4H-SiC, Au replacing Si (Au_Si), 2b site, CN = 4 (C), d_avg = 1.89 Å / r²SCAN / distance from the Au atom to its nearest neighbour, C (charge +2) 2.09 Å / displacement of the Au atom from the lattice site (charge +2) 0.02 Å / distance from the Au atom to its nearest neighbour, C (charge +1) 2.10 Å / displacement of the Au atom from the lattice site (charge +1) 0.02 Å / distance from the Au atom to its nearest neighbour, C (charge 0) 2.13 Å / displacement of the Au atom from the lattice site (charge 0) 0.01 Å